Computed values

Ca2Lu2O5 (C2/m) was studied in r²SCAN, where its magnetic moment equals 0.0 μB per atom.
Ba4Rb2S5 (No. 10) was studied in r²SCAN+rVV10, where its magnetic moment equals 0.0 μB per atom.